First-principles data

According to PBEsol, BePb3STe3 (space group R3m) has a single-crystal elastic constant C13 of 21.45 GPa, a single-crystal elastic constant C33 of 77.04 GPa, a single-crystal elastic constant C44 of 2.87 GPa, a ν_H of 0.403, an aggregate compressional wave velocity V_P of 2.551 km/s and a polycrystalline transverse sound velocity of 1.027 km/s.
At the PBEsol level, Ca2F2Se (space group I4/mmm) shows a single-crystal elastic constant C13 of 32.68 GPa, a single-crystal elastic constant C33 of 123.3 GPa, a single-crystal elastic constant C44 of 15.43 GPa, a ν_H of 0.308, an aggregate compressional wave velocity V_P of 5.203 km/s and a polycrystalline transverse sound velocity of 2.741 km/s.
At the PBEsol level, Al2BaO6Pb (space group R-3) shows a single-crystal elastic constant C13 of 37.50 GPa, a single-crystal elastic constant C33 of 174.2 GPa, a single-crystal elastic constant C44 of 24.48 GPa, a ν_H of 0.295, an aggregate compressional wave velocity V_P of 5.506 km/s and a polycrystalline transverse sound velocity of 2.967 km/s.
According to LDA, InSTeY (space group R3m) has a single-crystal elastic constant C13 of 30.84 GPa, a single-crystal elastic constant C33 of 48.03 GPa, a single-crystal elastic constant C44 of 20.49 GPa, a ν_H of 0.303, an aggregate compressional wave velocity V_P of 3.423 km/s and a polycrystalline transverse sound velocity of 1.821 km/s.
According to r2SCAN, TiRhAl2 (space group P-6m2) has a single-crystal elastic constant C13 of 108.4 GPa, a single-crystal elastic constant C33 of 267.2 GPa, a single-crystal elastic constant C44 of 103.3 GPa, a ν_H of 0.264, an aggregate compressional wave velocity V_P of 6.617 km/s and a polycrystalline transverse sound velocity of 3.746 km/s.
According to PBEsol, AuGa2Ti (space group P4/mmm) has a single-crystal elastic constant C13 of 99.03 GPa, a single-crystal elastic constant C33 of 197.3 GPa, a single-crystal elastic constant C44 of 57.56 GPa, a ν_H of 0.323, an aggregate compressional wave velocity V_P of 4.482 km/s and a polycrystalline transverse sound velocity of 2.292 km/s.
At the PBEsol level, ZrTaNb (space group I4mm) shows a single-crystal elastic constant C13 of 102.1 GPa, a single-crystal elastic constant C33 of 207.5 GPa, a single-crystal elastic constant C44 of 33.52 GPa, a direction-averaged Drude plasma frequency of 5.615 eV, an ab-plane unscreened plasma frequency of 6.101 eV and a c-axis unscreened plasma energy of 4.487 eV.
At the PBEsol level, Mg2Zn3STe4 (space group R3m) shows a single-crystal elastic constant C13 of 28.79 GPa, a single-crystal elastic constant C33 of 83.93 GPa, a single-crystal elastic constant C44 of 16.68 GPa, a ν_H of 0.316, an aggregate compressional wave velocity V_P of 3.970 km/s and a polycrystalline transverse sound velocity of 2.058 km/s.